Computed values

an O vacancy with 2 N in place of 2 O beside it near the interface of amorphous Al2O3 on amorphous In3GaZn2O8, 0.4 Å into the amorphous In3GaZn2O8 from interface 1
functional: TASK
remark: one site in one model; shallow levels aren't counted; involves a charge at which two N have bonded as N2 or its anion; includes a wider rearrangement of the stack
stable charge state at the VBM of amorphous In<sub>3</sub>GaZn<sub>2</sub>O<sub>8</sub>: 6 e

Cu-on-In substitutional defect near the amorphous HfO<sub>2</sub>/amorphous In<sub>3</sub>GaZn<sub>2</sub>O<sub>8</sub> heterointerface, z = 0.6 Å into a-In<sub>3</sub>GaZn<sub>2</sub>O<sub>8</sub> (z = 0 at interface 2), bonding neighbors: 6 O
functional: TASK
remark: one site in one model; shallow levels aren't counted
stable charge state at the VBM of amorphous In<sub>3</sub>GaZn<sub>2</sub>O<sub>8</sub>: 0.00 e
stable charge q with the Fermi energy at the amorphous In<sub>3</sub>GaZn<sub>2</sub>O<sub>8</sub> conduction-band edge: -1 e